Computed values

Calculations on Au4GeSb3 (Pm-3m) with HSE06 hybrid DFT yield an electronic DOS in a window of about ±0.4 eV centered on the Fermi energy of 0.381 states/eV per atom.